crystal, symmetry, functional, net magnetization [μB/atom]
CoPd8, I4/mmm, DFT (r2SCAN), 0.52
K3CeNp3S8, R-3m, r2SCAN+rVV10, 0.00
Ca5Si2As2, Cmce, r2SCAN+rVV10, 0.00
LuCo6Ge6, P6/mmm, DFT (r2SCAN), 0.00